Cu(111) with adsorbed CH3N / rev-vdW-DF2 / shortest bond from adsorbate N to surface Cu: 1.91 Å / C-H bond length within the adsorbate: 1.10 Å / C-N bond length within the adsorbate: 1.46 Å